rev-vdW-DF2 predicts that an ordered monolayer of the phosphonic acid C8H19O3P (R-PO(OH)2 → RPO3H* + ½ H2, R = octyl) on clean Nb(110) (grafting density 3.72 molecules/nm², 2 per simulation cell) (remark: this kind of calculation missed its lab check) has a molecular layer thickness, taken as the vertical distance from the uncoated surface's top atom to the layer's top atom, H not counted of 10.2 Å.
rev-vdW-DF2 gives an ordered monolayer of the carboxylic acid C12H24O2 (R-COOH → RCOO* + ½ H2, R = undecyl) on clean Rh(111) (grafting density 4.6 molecules/nm², 2 per simulation cell) (remark: this kind of calculation missed its lab check) a molecular layer thickness, taken as the vertical distance from the uncoated surface's top atom to the layer's top atom, H not counted of 14.4 Å.
rev-vdW-DF2 gives an ordered monolayer of the alcohol C4H10O (R-OH → RO* + H*, R = butyl, H* on a surface anion) on bare (10-10) surface of AlN (grafting density 2.59 molecules/nm², 2 per simulation cell) (remark: this kind of calculation missed its lab check) a molecular layer thickness, taken as the vertical distance from the uncoated surface's top atom to the layer's top atom, H not counted of 3.1 Å.